Calculated properties

Within PBEsol (partly with r2SCAN force constants) + T-matrix, Hf on B's site in zinc-blende BP (space group F-43m) (charge +1, Hf relaxed off the site) (remark: not checked against measurements; from a small supercell, whose images affect the defect strongly) is found to have a ν_res, lowest resonant scattering frequency of phonons, sharp or broad, from phase shifts of 2.8 THz.

Within r2SCAN + T-matrix, a H_O center in α-Al2O3 (space group R-3c) (q = -2, S = 1/2, H displaced into an interstitial-vacancy-like configuration) (remark: not checked against measurements; the defect's scattering is probably a little low; a charged defect's resonance can depend on the cell's size; leaves out scattering by the defect's spin or reorientation) is found to have a ν_res, lowest resonant scattering frequency of phonons, sharp or broad, from phase shifts of 4.0 THz.

Sn on Si's site in β-Si3N4 (space group P63/m) (charge -2, Sn relaxed off the site, like an interstitial beside a vacancy) was studied in PBEsol (partly with r2SCAN force constants) + T-matrix (remark: not checked against measurements; the defect's scattering is probably a little low; a charged defect's resonance can depend on the cell's size; this method makes the pure crystal's conductivity far too high), where its ν_res, lowest resonant scattering frequency of phonons, sharp or broad, from phase shifts equals 3.0 THz.

A Si_i center in C (space group Fd-3m) (charge q = 0, 2S = 2) was studied in PBEsol (partly with r2SCAN force constants) + T-matrix (remark: not checked against measurements; leaves out scattering by the defect's spin or reorientation; from a small supercell, whose images affect the defect strongly), where its ν_res, lowest resonant scattering frequency of phonons, sharp or broad, from phase shifts equals 7.5 THz.

A F_Se center in ZnSe (charge state +1, F relaxed off-center) was studied in r2SCAN + T-matrix (remark: not checked against measurements; the defect's scattering is probably a little low; a charged defect's resonance can depend on the cell's size; rough, as a distortion around the defect is nearly unstable), where its ν_res, lowest resonant scattering frequency of phonons, sharp or broad, from phase shifts equals 1.3 THz.

Within r2SCAN + T-matrix, a H_P center in InP (charge state +2, H relaxed off-center) (remark: not checked against measurements; the defect's scattering is probably a little low; a charged defect's resonance can depend on the cell's size) is found to have a ν_res, lowest resonant scattering frequency of phonons, sharp or broad, from phase shifts of 1.4 THz.

Within HSE06 (partly with r2SCAN force constants) + T-matrix, a Sr_C center in 3C-SiC (charge state +4) (remark: not checked against measurements; the defect's scattering is probably a little low; a charged defect's resonance can depend on the cell's size; from a small supercell, whose images affect the defect strongly; rough, as an atom is too loosely held to be harmonic) is found to have a ν_res, lowest resonant scattering frequency of phonons, sharp or broad, from phase shifts of 1.3 THz.

A Fe_i center in beta-Ga2O3 (net charge: +1, number of unpaired electrons: 3) was studied in r2SCAN + T-matrix (remark: not checked against measurements; the defect's scattering is probably a little low; a charged defect's resonance can depend on the cell's size; leaves out scattering by the defect's spin or reorientation; rough, as an atom is too loosely held to be harmonic), where its ν_res, lowest resonant scattering frequency of phonons, sharp or broad, from phase shifts equals 1.2 THz.